{"formula": "orthorhombic GdPt₂AgZn₂", "sg": "Imm2", "case": "+2.4% biaxial strain in the (001) plane", "xc": "GGA-PBE", "electronic density of states near the Fermi level (within about 0.2 eV) [states/eV per atom]": 0.409, "spin polarization near E_F [%]": -13.15, "maximum atom-resolved spin moment [μ_B]": 6.801, "energy difference ΔE with respect to the unstrained lattice [meV/atom]": 10.23, "mean in-plane normal stress in the tension-positive convention [GPa]": 3.863}